Calculated properties

Ti2N2Se in Immm, No. 71 by r2SCAN+rVV10 -> net spin moment 0.00 μ_B/atom
TiNi2Zn in Fm-3m, No. 225 by r2SCAN meta-GGA -> formation energy -0.41 eV/atom
LiHfRh2 in Fm-3m, No. 225 by DFT (PBEsol) -> V/N 14.6 Å³ per atom
Na3La3Sn2S8 in R3m, No. 160 by r2SCAN, averaged at 300 K -> avg. mh* 0.28 m₀
CsZnBr3 in R3m by r2SCAN meta-GGA -> V/N 36.3 Å³ per atom
BaPtIn2 in Cmcm by r2SCAN meta-GGA -> α_sol (flat surface) 43 %, −Re(ε)/Im(ε) at a wavelength of 633 nm 0.18, 633 nm reflectivity 54 %, daylight transmittance at a film thickness of 10 nm 30 %, reflectance contrast between polarisations at 633 nm 6 points
RbCaF3 in Pm-3m, No. 221 by HSE06 hybrid DFT -> calculated Eg^dir 8.82 eV; vs observed: band gap 10.8 eV (perovskite, impurity luminescence excitation spectrum)
MgRhCd in I4mm, No. 107 by phonons alone in PBEsol, at 300 K -> electron mean free path at 300 K 17.0 nm
TiMoRe in P-3m1 by r2SCAN meta-GGA -> density 12.03 g cm⁻³, energy relative to competing phases 61 meV/atom, E_coh 6.26 eV/atom, density of states at the Fermi energy 0.51 per eV per atom
LiMg2TcN4 in Pmn21, No. 31 by r2SCAN meta-GGA -> formation energy -0.70 eV/atom
CsNbMoO6 in P41 by r2SCAN, of the electrons alone, at long wavelengths -> refractive index n 2.152, birefringence Δn 0.124
rock-salt NaF in Fm-3m, No. 225 by the Bethe-Salpeter equation (on r2SCAN's bands) -> BSE binding energy of the lowest singlet exciton 1.972 eV, first bright exciton energy above S1 0.000 meV, first bright exciton's total oscillator strength 10.72 per nm³, exciton singlet–triplet splitting 220.7 meV; vs observed: exciton binding energy 800 meV, or 0.8 eV (Frenkel exciton)
KSb3O4Cl2 in Amm2, No. 38 by HSE06 hybrid DFT -> calculated Eg^dir 3.26 eV
KPt2S3 in R-3m, No. 166, temperature: 300 by Boltzmann equation in PET-MAD, on a structure that the potential relaxed and DFT didn't -> orientationally averaged κph at T = 300 K from the BTE with MLIP force constants 2.90 W/(m·K), phonon thermal conductivity in the direction of highest conductivity at 300 K from Boltzmann transport calculations with an ML potential 4.05 W/(m·K), lowest directional lattice thermal conductivity at 300 K from the Boltzmann transport equation with a machine-learning interatomic potential 0.61 W/(m·K), κL,max/κL,min at 300 K (MLIP, BTE) 6.63, isotropic average of κl at 300 K in the absence of isotopic disorder (MLFF-based Boltzmann transport calculation) 2.93 W/(m·K), mean relative phonon linewidth at 300 K (BTE, machine-learning potential) 1.7 %
KSn2BrF4 in P4/mmm, No. 123 by r2SCAN meta-GGA -> net spin moment 0.00 μ_B/atom
AlB2-type LuB2 by phonons alone in r2SCAN, at 300 K -> r2SCAN electron mean free path at 300 K 11.9 nm